DFT results

We ran r2SCAN meta-GGA on the random-alloy phase of Mn<sub>0.75</sub>Cr<sub>0.25</sub>B<sub>4</sub> (Pnnm) and found that its ΔE<sub>f</sub> is -0.24 eV/atom.